DFT results

PBE gives InAlSe₃ (space group R32) a frequency of the lowest Γ-point optical mode (negative values denote imaginary frequencies) of 56.21 cm-1. MACE-MPA-0 (machine-learned potential) gives IrPtGeSi (space group P2₁/m) (-1.5% uniaxial strain along [010]) a strain energy per atom of 1.396 meV/atom and a uniaxial tensile stress (negative in compression) of -1.937 GPa. GFN1-xTB (tight binding) predicts that Al₅P₃As₂ (space group R3m) has an elastic constant C44 of 29.68 GPa. AM05 predicts that Nb₅CN₄ (space group R3̄m) (at 3 GPa) has an electronic DOS in a window of about ±0.2 eV centered on the Fermi energy of 0.416 states/eV per atom. PBE predicts that ScSn3Si4 (space group Pm-3m) (-0.75% biaxial strain in the (001) plane) has a density ρ of 4.835 g cm⁻³, a ⟨d_NN⟩ of 2.794 angstrom, a distance from scandium to the closest atom in its first coordination shell of 2.794 angstrom, a longest Sc–neighbour distance in the first coordination sphere of 2.824 angstrom and a relative change in the (001) interplanar spacing of 0.316 %. PBEsol+D3 gives Sb₄SeTe₅ (space group Cm) an enthalpy of formation of -0.11 eV atom⁻¹. WC gives Au₂Pb (space group Fd3̄m) (+3.6% biaxial strain in the (110) plane, other dimensions held) a strain energy per atom of 34.50 meV/atom and an average in-plane normal stress (+ tensile, − compressive) of 6.573 GPa. MACE-MPA-0+D3(BJ) (machine-learned potential) predicts that BaTiO₂S (space group P4/mmm) (remark: without LO-TO splitting) has a highest optical phonon frequency at Γ of 359 cm-1.